{"compound": "Hf4NbGa3 intermetallic", "space_group": "I4/mmm", "method": "MACE-MPA-0 (machine-learned potential)", "formation energy [eV per atom]": -0.33}
{"compound": "lanthanum palladium germanide (La3Pd2Ge2)", "space_group": "Immm", "method": "HSE03+SOC", "calculated band-gap energy [eV]": 0.00}